Calculated properties

1. Au2(SeO3)2(SeO4) in Cmc21: HSE06+D3 atomic volume 15 Å^3/atom
2. Ba2Ge3 in Cmcm: DFT-r2SCAN atomic volume 30 Å^3/atom